compound & symmetry & case & theory & remark & result \\
\hline
Zn$_{3}$Ni$_{3}$Ge$_{2}$ & Pm & +1% biaxial strain in the (001) plane & DFT (LDA) & - & D(E) averaged from about 0.2 eV below to about 0.2 eV above E$_{F}$ 0.399 states/eV per atom \\
ZnSr$_{2}$N$_{2}$ & I4/mmm & +1% biaxial strain in the (100) plane & DFT-PBEsol & doubtful & mean electronic dielectric constant ε$_{∞}$ 6.435; static refractive index n(0) averaged over directions 2.537 \\
LiNaTe$_{2}$ & P6$_{3}$/mmc & - & PET-OMat-S (machine-learned potential) & - & mean atomic volume 28.8 Å^3/atom \\
TiZrS$_{4}$ & I$\bar{4}$m2 & +2% biaxial strain in the (110) plane & DFT-PBEsol & - & out-of-plane strain normal to (110) -1.602 % \\